Simulation summary

Compound, Symmetry, System, Theory, Result
Mn5GeSi2, Cmcm, (111) facet, r²SCAN+rVV10, WF 4.16 eV
CaSi2 (calcium silicide), I41/amd, -, r²SCAN, shear elastic modulus 44 GPa; modulus of elasticity 108 GPa